Simulation summary

crystal	symmetry	case	method	result	measured
ottemannite tin sesquisulfide	-	-	G0W0 with spin-orbit coupling	computed E_g 1.2 eV	band gap = 1.1 eV
barium dititanate (BaTi₂O₅)	Pnma	-	HSE06, on the structure from r2SCAN	ε_∞ (HSE06) 4.04	-
LaPd5	P6/mmm	(30-31) surface	PBEsol	surface energy σ 1.6 J/m^2	-
ordered InAs₀.₂₅P₀.₇₅(310) surface	P4̄3m	-	r²SCAN	surface energy σ 0.8 J/m^2	-